Simulation summary

According to r2SCAN, a Sc_Mg center in Zn3MgSe4 (P-43m) (atomically ordered alloy) has a no. of unpaired electrons for defect charge +1 of 0.0 and a no. of unpaired electrons for defect charge 0 of 1.
According to r2SCAN, a Ce_Al center in rhombohedral AlLaO3 has a no. of unpaired electrons for defect charge +1 of 0.0, a no. of unpaired electrons for defect charge 0 of 1 and a local magnetic moment on the Ce atom in charge state 0, within its PAW sphere of 0.84 μB.